First-principles data

[r²SCAN+rVV10] WNi4Al3 (No. 139), uniaxial [001] strain of +2%: D(E) averaged from about 0.2 eV below to about 0.2 eV above EF = 0.534 states/eV per atom, strain energy = 2.022 meV atom⁻¹, axial stress under uniaxial loading (tensile positive) = 2.576 GPa
[HSE06] MgNbO3 (No. 63) (remark: doubtful: it includes the strain energy of another functional's geometry): enthalpy of formation = -2.7 eV/atom